Task: estimate the r2SCAN result for a Zn atom (bonded to 4 O; 3.71 Å from the defect) at an O vacancy (charge 0; the missing O was bonded to 3 In and 1 Zn; nearest metals In at 1.4 Å, In at 2.0 Å, In at 2.7 Å, Zn at 2.7 Å and Ga at 3.1 Å) in amorphous InGaZnO4 (cooled at 3 K/ps) (remark: not checked against measurements; a learned potential made the glass; it may ionize in a larger cell; with the core hole its sign may differ).
Answer: Zn 1s BE shift (initial state only) vs. mean Zn BE of the defect-free film 0.26 eV and defect-induced initial-state shift in the Zn 1s binding energy of the same atom 0.08 eV